First-principles data

## GaAl2N2P (space group #8)
r²SCAN results
shortest Ga nearest-neighbour distance: 1.991 Å
largest Ga–ligand distance in the first coordination shell: 2.020 Å